Rh5Cu in P-3m1, wavelength: 800, thickness: 10 / r2SCAN / b* color value (+ yellow, − blue): 3 / chroma C*: 3 / integrated solar absorptance A_sol of an optically flat surface: 17 % / daylight transmittance at a film thickness of 10 nm: 13 % / width of the energy window where the principal components of Re ε differ in sign: 0.00 eV / reflectivity difference ΔR between polarisations at λ = 800 nm: 0 points
InLa₃C in Pm3̄m, cubic, wavelength: 555, thickness: 200 / PBEsol / b* color value (+ yellow, − blue): 6 / chroma C*: 6 / integrated solar absorptance A_sol of an optically flat surface: 45 % / daylight transmittance at a film thickness of 200 nm: 0.00 % / width of the energy window where the principal components of Re ε differ in sign: 0.00 eV / reflectivity difference ΔR between polarisations at λ = 555 nm: 0 points
Ta₄CN in C2/m, monoclinic, wavelength: 633, thickness: 10 / r2SCAN / b* color value (+ yellow, − blue): 3 / chroma C*: 3 / integrated solar absorptance A_sol of an optically flat surface: 43 % / daylight transmittance at a film thickness of 10 nm: 24 % / width of the energy window where the principal components of Re ε differ in sign: 0.00 eV / reflectivity difference ΔR between polarisations at λ = 633 nm: 1 points
TiAl3-type Ga₃Ta, wavelength: 2880, thickness: 10 / r2SCAN / b* color value (+ yellow, − blue): -5 / chroma C*: 6 / integrated solar absorptance A_sol of an optically flat surface: 48 % / daylight transmittance at a film thickness of 10 nm: 16 % / width of the energy window where the principal components of Re ε differ in sign: 0.00 eV / reflectivity difference ΔR between polarisations at λ = 2880 nm: 14 points
IrZrGe in Pnma, orthorhombic, wavelength: 633, thickness: 10 / r2SCAN / b* color value (+ yellow, − blue): 3 / chroma C*: 3 / integrated solar absorptance A_sol of an optically flat surface: 50 % / daylight transmittance at a film thickness of 10 nm: 23 % / width of the energy window where the principal components of Re ε differ in sign: 0.00 eV / reflectivity difference ΔR between polarisations at λ = 633 nm: 8 points
AlMn₅ in C2/m, monoclinic, wavelength: 633, thickness: 10 / r2SCAN / b* color value (+ yellow, − blue): 8 / chroma C*: 8 / integrated solar absorptance A_sol of an optically flat surface: 47 % / daylight transmittance at a film thickness of 10 nm: 31 % / width of the energy window where the principal components of Re ε differ in sign: 0.00 eV / reflectivity difference ΔR between polarisations at λ = 633 nm: 6 points
CdTi₂C MAX phase, wavelength: 555, thickness: 200 / PBEsol / b* color value (+ yellow, − blue): -4 / chroma C*: 4 / integrated solar absorptance A_sol of an optically flat surface: 47 % / daylight transmittance at a film thickness of 200 nm: 0.00 % / width of the energy window where the principal components of Re ε differ in sign: 0.00 eV / reflectivity difference ΔR between polarisations at λ = 555 nm: 4 points
Heusler ScPd2In in Fm-3m, wavelength: 800, thickness: 10 / PBEsol / b* color value (+ yellow, − blue): -1 / chroma C*: 1 / integrated solar absorptance A_sol of an optically flat surface: 41 % / daylight transmittance at a film thickness of 10 nm: 47 % / width of the energy window where the principal components of Re ε differ in sign: 0.00 eV / reflectivity difference ΔR between polarisations at λ = 800 nm: 0 points
Zn₂Y₂Te in P6̄m2, hexagonal, wavelength: 633, thickness: 10 / r²SCAN+rVV10 / b* color value (+ yellow, − blue): -7 / chroma C*: 11 / integrated solar absorptance A_sol of an optically flat surface: 53 % / daylight transmittance at a film thickness of 10 nm: 58 % / width of the energy window where the principal components of Re ε differ in sign: 0.00 eV / reflectivity difference ΔR between polarisations at λ = 633 nm: 21 points
AgAuZn2 in Fm-3m, wavelength: 633, thickness: 10 / r2SCAN / b* color value (+ yellow, − blue): 8 / chroma C*: 25 / integrated solar absorptance A_sol of an optically flat surface: 17 % / daylight transmittance at a film thickness of 10 nm: 52 % / width of the energy window where the principal components of Re ε differ in sign: 0.00 eV / reflectivity difference ΔR between polarisations at λ = 633 nm: 0 points
ZrTiC in Imma, wavelength: 633, thickness: 10 / PBEsol / b* color value (+ yellow, − blue): 9 / chroma C*: 11 / integrated solar absorptance A_sol of an optically flat surface: 47 % / daylight transmittance at a film thickness of 10 nm: 39 % / width of the energy window where the principal components of Re ε differ in sign: 0.00 eV / reflectivity difference ΔR between polarisations at λ = 633 nm: 6 points
Rh₃Y₂Ge in R3̄m, rhombohedral, wavelength: 1240, thickness: 10 / r2SCAN / b* color value (+ yellow, − blue): 1 / chroma C*: 1 / integrated solar absorptance A_sol of an optically flat surface: 39 % / daylight transmittance at a film thickness of 10 nm: 19 % / width of the energy window where the principal components of Re ε differ in sign: 0.00 eV / reflectivity difference ΔR between polarisations at λ = 1240 nm: 25 points